Simulation summary

Calculations on an F atom (in a molecule with no bond to the surface; bonded to Cl) of intact adsorbed ClF3 on Si(100)-(2×1) with every dimer capped by one OH and one H, the OH groups aligned on one side of the row (coverage 0.85 per nm²) with HSE06 ΔSCF on r²SCAN+rVV10 geometries (remark: not checked against measurements; the surface is metastable, as it has a lower form; at best metastable, as a reacted form is lower; less sure, as electrons probably drifted into a level that the hole pulls down; a charge-transfer final state, so the main line may lie higher) yield a core-level F 1s binding-energy shift (relative to F bonded to Cl in gaseous ClF3, 1.61 Å from its heavy neighbour) of -5.43 eV. Calculations on an F atom (bonded to 2 Zn of the surface; one of 3 alike) of reacted NF3 (split into NO (with O from the slab, with no bond to the surface) and 3 × F (on Zn)) on fluorinated ZnO(101̄0) (wurtzite) with F at 11.9 per nm² (coverage 0.75 per nm²) with HSE06 ΔSCF on r²SCAN+rVV10 geometries (remark: not checked against measurements; the surface is metastable, as it has a lower form; other products may be lower) yield a core-level F 1s binding-energy shift (relative to F bonded to N in gaseous NF3) of -3.36 eV. Calculations on an F atom (bonded to Ta of the surface; one of 3 alike) of reacted ClF3 (split into Cl (on Ta) and 3 × F (on Ta)) on distorted form of the adsorbate-free c-TaN(100) surface (coverage 0.65 per nm²) with r²SCAN ΔSCF on r²SCAN+rVV10 geometries (remark: not checked against measurements; the thin slab distorts; the surface is metastable, as it has a lower form; the slab is probably too thin, so it may be 0.4 eV off; other products may be lower) yield a core-level F 1s binding-energy shift (relative to F bonded to Cl in gaseous ClF3, a mean over 3 such atoms, after adding the adsorbate-free surface's work function) of -5.63 eV, an initial-state part of the F 1s shift (relative to F bonded to Cl in gaseous ClF3, a mean over 3 such atoms, after adding the adsorbate-free surface's work function) of -3.13 eV and a final-state (screening) part of the F 1s shift (relative to F bonded to Cl in gaseous ClF3, a mean over 3 such atoms, after adding the adsorbate-free surface's work function) of -2.50 eV. Calculations on an F atom (bonded to Zr of the surface) of reacted ClF3 (split into ClF (on O and Zr) and 2 × F (on Zr)) on bare monoclinic ZrO2(-111) (coverage 0.75 per nm²) with HSE06 ΔSCF on r²SCAN+rVV10 geometries (remark: not checked against measurements; other products may be lower) yield a core-level F 1s binding-energy shift (relative to F bonded to Cl in gaseous ClF3, a mean over 3 such atoms) of -4.45 eV. Calculations on an F atom (bonded to 3 Ru of the surface) of reacted SF4 (split into F3S (on Ru) and F (on Ru)) on pristine ruthenium (0001) substrate (coverage 0.99 per nm²) with r²SCAN ΔSCF on r²SCAN+rVV10 geometries (remark: not checked against measurements; other products may be lower) yield a core-level F 1s binding-energy shift (relative to F bonded to S in gaseous SF4, a mean over 4 such atoms, after adding the adsorbate-free surface's work function) of -5.80 eV, an initial-state part of the F 1s shift (relative to F bonded to S in gaseous SF4, a mean over 4 such atoms, after adding the adsorbate-free surface's work function) of -1.68 eV and a final-state (screening) part of the F 1s shift (relative to F bonded to S in gaseous SF4, a mean over 4 such atoms, after adding the adsorbate-free surface's work function) of -4.12 eV. Calculations on an F atom (bonded to Nb) of intact adsorbed NbF5 on α-cristobalite SiO2(101) with 4.9 single silanols per nm² (coverage 0.61 per nm²) with r²SCAN ΔSCF on r²SCAN+rVV10 geometries (remark: not checked against measurements) yield a core-level F 1s binding-energy shift (relative to F bonded to Nb in gaseous NbF5, a mean over 5 such atoms) of -0.71 eV, an initial-state part of the F 1s shift (relative to F bonded to Nb in gaseous NbF5, a mean over 5 such atoms) of 0.03 eV and a final-state (screening) part of the F 1s shift (relative to F bonded to Nb in gaseous NbF5, a mean over 5 such atoms) of -0.74 eV. Calculations on an F atom (bonded to 3 La of the surface; F-surface La 2.36 to 2.98 Å) of reacted XeF2 (split into Xe (on La) and 2 × F (on La)) on hexagonal La₂O₃ with a bare (0001) surface (coverage 0.83 per nm²) with PBEsol ΔSCF on r²SCAN+rVV10 geometries (remark: not checked against measurements; other products may be lower; a little less sure, as it converged slowly) yield a core-level F 1s binding-energy shift (relative to F bonded to Xe in gaseous XeF2) of -3.22 eV. Calculations on an F atom (bonded to 2 Hf of the surface; F-surface Hf 2.08 to 2.16 Å) of reacted hexafluorobutadiene (split into C4F4 (on Hf and O) and 2 × F (on Hf)) on pristine monoclinic HfO₂(001) (coverage 0.95 per nm²) with r²SCAN ΔSCF on r²SCAN+rVV10 geometries (remark: not checked against measurements; the surface is metastable, as it has a lower form; other products may be lower) yield a core-level F 1s binding-energy shift (relative to F bonded to C in gaseous C4F6, F-C 1.31 Å) of -4.54 eV, an initial-state part of the F 1s shift (relative to F bonded to C in gaseous C4F6, F-C 1.31 Å) of -2.63 eV and a final-state (screening) part of the F 1s shift (relative to F bonded to C in gaseous C4F6, F-C 1.31 Å) of -1.91 eV. Calculations on an F atom (bonded to C; 1.7 Å above the adsorbate-free surface's top heavy atom; one of 3 alike) of intact adsorbed hexafluoroacetylacetone (enol) on β-Si₃N₄(0001) (6.0 NH₂/nm², 6.0 NH/nm²) (coverage 0.67 per nm²) with HSE06 ΔSCF on r²SCAN+rVV10 geometries (remark: not checked against measurements; at best metastable, as a reacted form is lower) yield a core-level F 1s binding-energy shift (relative to F bonded to C in gaseous Hhfac, a mean over 3 such atoms) of -2.77 eV. Calculations on an F atom (bonded to C, and to Mo of the surface) of intact adsorbed CF2 on p(2×1)-O/Mo(110) (0.5 ML, threefold hollow) (coverage 0.89 per nm²) with RPBE ΔSCF on r²SCAN+rVV10 geometries (remark: not checked against measurements) yield a core-level F 1s binding-energy shift (relative to F bonded to C in gaseous CF2, after adding the adsorbate-free surface's work function) of -5.05 eV. Calculations on an F atom (in FS; bonded to S) of reacted SF4 (split into FS (on Ru), F (on Al) and 2 × F (on Al and Ru)) on pristine RuAl(110) (coverage 1.00 per nm²) with PBEsol ΔSCF on r²SCAN+rVV10 geometries (remark: not checked against measurements; other products may be lower) yield a core-level F 1s binding-energy shift (relative to F bonded to S in gaseous SF4, a mean over 4 such atoms, after adding the adsorbate-free surface's work function) of -5.40 eV. Calculations on an F atom (bonded to W; one of 5 alike) of intact adsorbed WF6 on AlN(10-10), with one OH on each top Al and one H on each top N (coverage 1.08 per nm²) with HSE06 ΔSCF on r²SCAN+rVV10 geometries (remark: not checked against measurements; the surface is metastable, as it has a lower form; partly dissociated, with a bond stretched by over 18%; at best metastable, as a reacted form is lower; a bond of the surface opens) yield a core-level F 1s binding-energy shift (relative to F bonded to W in gaseous WF6) of -3.02 eV. With PBEsol ΔSCF on r²SCAN+rVV10 geometries, we obtain for an F atom (in F5Mo; bonded to Mo; F-Mo 1.86 Å) of reacted MoF6 (split into F5Mo (on O and Y) and F (on Y)) on C-type (bixbyite) Y₂O₃(111) without adsorbates (coverage 0.52 per nm²) (remark: not checked against measurements; other products may be lower; less sure, as electrons probably drifted into a level that the hole pulls down) a core-level F 1s binding-energy shift (relative to F bonded to Mo in gaseous MoF6) of -3.50 eV. Calculations on the F-N pair (FO–NO) in alpha-OSn (charge 0, atom: F with 4 Sn at 2.30 to 2.44 Å, 3 O at 2.57 to 2.64 Å and 1 N at 2.75 Å, part of the defect) with HSE06 ΔSCF on r²SCAN geometries (remark: such values missed their lab check, which had only other elements) yield a core-level F 1s binding-energy shift (relative to F on O's site at charge +1) of -0.24 eV. Calculations on an F atom (bonded to Si, and to Ti of the surface; one of 2 alike) of intact adsorbed SiF2 on bare TiN(100) (coverage 0.86 per nm²) with PBEsol ΔSCF on r²SCAN+rVV10 geometries (remark: not checked against measurements) yield a core-level F 1s binding-energy shift (relative to F bonded to Si in gaseous SiF2, after adding the adsorbate-free surface's work function) of -4.24 eV. With HSE06 ΔSCF on r²SCAN+rVV10 geometries, we obtain for an F atom (in F5W; bonded to W; F-W 1.88 Å) of reacted WF6 (split into F5W (on In and O) and F (on In)) on C-type (bixbyite) In₂O₃(111) without adsorbates (coverage 0.56 per nm²) (remark: not checked against measurements; other products may be lower; less sure, as electrons probably drifted into a level that the hole pulls down) a core-level F 1s binding-energy shift (relative to F bonded to W in gaseous WF6) of -3.09 eV.